- gas-phase conversion of TiBr4 to Ti(CH3S)Br3 via protonolysis by CH3SH with release of HBr: ωB97X-D3(BJ) new Ti–S bond length in the first product 2.20 Å, first-product Mayer bond order for the newly created Ti–S bond 1.35, Hirshfeld charge of Ti in the first product 0.29 e, d(H–Br) of the new bond in the second product 1.42 Å, Mayer bond order of the second product's new hydrogen–bromine bond 0.99